DFT results

| Compound | Symmetry | Method | Result |
|---|---|---|---|
| WReS4 | P-3m1 | PBE+D3(BJ) | theoretical density 8.073 g cm⁻³; average nearest-neighbor distance ⟨d_NN⟩ 2.399 Å; unit cell dimension a 3.144 Å; cell length c 23.95 Å; ⟨d⟩ from the W site to its 6 NNs 2.407 Å |
| InGaS2 | I222 | r2SCAN meta-GGA | theoretical density 4.399 g cm⁻³; average nearest-neighbor distance ⟨d_NN⟩ 2.540 Å; unit cell dimension a 6.321 Å; lattice parameter b 7.677 Å; cell length c 7.737 Å; ⟨d⟩ from the S site to its 2 NNs 2.394 Å |
| monoclinic Zn2CdMg3Te6 | Pm | r2SCAN meta-GGA | theoretical density 4.645 g cm⁻³; average nearest-neighbor distance ⟨d_NN⟩ 2.723 Å; unit cell dimension a 7.771 Å; lattice parameter b 4.495 Å; cell length c 11.07 Å; lattice angle β of the conventional cell 90.04 deg |
| Ga2Se3 | R-3c | DFT (PBEsol) | theoretical density 5.870 g cm⁻³; average nearest-neighbor distance ⟨d_NN⟩ 2.527 Å; unit cell dimension a 6.486 Å; cell length c 17.54 Å; ⟨d⟩ from the Se site to its 4 NNs 2.599 Å |